Within HSE06@PBE, the AlPO4(001) surface (space group P21) (film thickness 13.5 Å) is found to have a theoretical smallest direct gap of 6.384 eV.